Simulation summary

## CoSi₂, A-type step on the (111) surface, fluorite structure, unreconstructed, terrace ending in a whole Si-Co-Si layer, one layer high, from the vicinal (335) surface with terraces 11.9 Å wide, third lowest-energy edge termination in PBEsol at midway chemical potentials, whose least coordinated atom is Co with 4 neighbours, with 1 fewer Si atom per period than the crystal and its terraces would have, mean over the Si atoms with 9 neighbours within 2.76 Å
DFT-PBEsol results
outward relaxation perpendicular to the vicinal surface relative to the bulk-terminated position: -0.07 angstrom
average bond length change relative to bulk: -1.3 %

## RuAl (space group Pm3̄m, #221), surface step with line direction [11̄0] on the (110) plane, for the 9-coordinate Ru atom (3.09 Å bond cutoff), (2 2 1̄) vicinal model, 6.0 Å terrace width, non-reconstructed one-layer step, energetically preferred edge termination in PBEsol halfway between the chemical potential limits, 7-coordinate Al as its lowest-coordinated atom, aluminum surplus of 0.5 atoms per edge repeat referenced to crystal and terraces
DFT-PBEsol results
outward relaxation perpendicular to the vicinal surface relative to the bulk-terminated position: -0.05 angstrom
average bond length change relative to bulk: -0.9 %
εd − EF (occupied states only): -1.84 eV

## NiAl (space group Pm3̄m, #221), surface step with line direction [001] on the (110) plane, for the 13-coordinate Ni atom (2.98 Å bond cutoff), (320) vicinal model, 10.1 Å terrace width, non-reconstructed one-layer step, energetically preferred edge termination in PBEsol halfway between the chemical potential limits, 8-coordinate Al as its lowest-coordinated atom, aluminum surplus of 0.5 atoms per edge repeat referenced to crystal and terraces
DFT-PBEsol results
outward relaxation perpendicular to the vicinal surface relative to the bulk-terminated position: 0.08 angstrom
average bond length change relative to bulk: 0.7 %
εd − EF (occupied states only): -2.32 eV

## Cu (space group Fm-3m), step along [1-12] on the (110) surface, unreconstructed, one layer high, from the vicinal (13 11 -1) surface with terraces 12.4 Å wide, mean over the Cu atoms with 7 neighbours within 3.03 Å
DFT-PBEsol results
outward relaxation perpendicular to the vicinal surface relative to the bulk-terminated position: -0.08 angstrom
average bond length change relative to bulk: -1.8 %
εd − EF (occupied states only): -2.38 eV

## NiSi₂, [112̄]-oriented open step edge on the (111) face, C1 (fluorite), unreconstructed, vicinal plane: (132), terrace: 7.6 Å wide with a complete Si-Ni-Si top layer, step: one layer high and stoichiometric, edge: most stable in PBEsol at the centre of the chemical potential window, lowest coordination number: 5 (Si), site: Ni with coordination number 6 within 2.80 Å
DFT-PBEsol results
outward relaxation perpendicular to the vicinal surface relative to the bulk-terminated position: -0.12 angstrom
average bond length change relative to bulk: -1.4 %
εd − EF (occupied states only): -2.87 eV

## TiN(100) surface (space group Fm3̄m, #225), 16.9 Å slab model cleaved across an interlayer gap of 2.12 Å, relaxed with (1×1) periodicity, each face ending in Ti and N, Ti atom 2.18 Å deeper than the atom nearest the vacuum
DFT-r2SCAN results
vertical shift from the bulk lattice site (positive towards the vacuum): -0.02 angstrom
lateral displacement relative to the bulk-terminated position: 0.00 angstrom
Bader charge: 1.76 e
shortest Ti-N interatomic distance: 2.115 angstrom